First-principles data

[r2SCAN+rVV10] GaAlSb2 (space group P-4m2), K on Al's site, an ordered alloy (remark: this charge state isn't settled): Bader charge of the K atom (defect charge 0) = 0.72 e